Simulation summary

Calculations on the (001) surface of MgAgF4 in P21/c (5.4 Å film) with r2SCAN meta-GGA yield a DOS near EF (about ±0.2 eV) of 0.794 states/eV per atom. With DFT (PBEsol), we obtain for the (10-10) surface of Sc6Zr2Ag in P-62m (7.3 Å film) a DOS near EF (about ±0.2 eV) of 1.719 states/eV per atom. Calculations on a thin (010)-oriented layer of CuY2Te (slab thickness of about 11 Å, indexed in the ordered cell, Te atoms nearest the surface replaced with S) with DFT (PBEsol) yield a DOS near EF (about ±0.2 eV) of 0.755 states/eV per atom. With HSE06+D3(BJ), we obtain for a nanosheet of 4Ha-tantalum diselenide (3 layers thick) a DOS near EF (about ±0.2 eV) of 0.651 states/eV per atom. Calculations on a nanosheet of HfSbTe4 in C2/m, monoclinic (1-layer) with rVV10 yield a DOS near EF (about ±0.2 eV) of 0.496 states/eV per atom. Calculations on a thin (110)-oriented layer of ZnNiY2 (thickness ≈ 10 Å, Lu substituted for the outermost Y) with DFT (PBEsol) yield a DOS near EF (about ±0.2 eV) of 0.677 states/eV per atom. Calculations on the (110) surface of CoNi5 in P4/mmm (6.9 Å film) with r2SCAN meta-GGA yield a DOS near EF (about ±0.2 eV) of 1.207 states/eV per atom, a spin polarization near the Fermi level of -69.30 % and a max. atomic spin moment ms of 2.103 μB. With r2SCAN meta-GGA, we obtain for a Mn2PrGe2(100) slab in I4/mmm, tetragonal (t_film = 3.9 Å) a DOS near EF (about ±0.2 eV) of 0.798 states/eV per atom, a spin polarization near the Fermi level of 83.44 % and a max. atomic spin moment ms of 4.037 μB.